Calculated properties

Q: What does DFT (r2SCAN) give for CaY₂Zr₃N₆ (space group #12)?
A: The unscreened plasma energy of free electrons is 5.08 eV, the least unscreened plasma energy over polarisations is 4.92 eV, the lowest plasmon is 1.96 eV, the width of clear window above plasmon is 0.74 eV, the plasmonic quality −ε1/ε2 at 633 nm is 0.06 and the sunlight absorbed by an opaque piece is 45 %.